DFT results

Within r2SCAN+rVV10, initially bare β-Si3N4(10-10), after replacing 0.8 N per nm² by 3 Cl each (1.32 nm² cell) (remark: a rebuilt layer, which a real surface needn't reach; from a provisional projection) is found to have a back-bond strength as mean ICOHP before modification, Si–N bonds that stay intact at surface Si bonding to 1 added Cl of -9.75 eV and a back-bond strength as mean ICOHP after modification, intact Si–N bonds of surface Si bonded to 1 added Cl of -7.98 eV.
AlN(10-10), with one F on each top Al and one H on each top N, after replacing 1.1 N per nm² by 3 F each (lateral cell area of 0.93 nm²) was studied in r2SCAN+rVV10 (remark: a rebuilt layer, which a real surface needn't reach; from a provisional projection), where its back-bond strength as mean ICOHP before modification, Al–N bonds that stay intact at surface Al bonding to 1 added F equals -5.63 eV and its back-bond strength as mean ICOHP after modification, intact Al–N bonds of surface Al bonded to 1 added F equals -5.89 eV.